Computed values

Q: What does r2SCAN with HSE06 band edges give for Hg vacancy in MgHgO2 [R-3m]?
A: The number of unpaired electrons (q = +2) is 2, the number of unpaired electrons (q = +1) is 1, the number of unpaired electrons (q = 0) is 0.00, the number of unpaired electrons (q = -1) is 1 and the number of unpaired electrons (q = -2) is 0.00.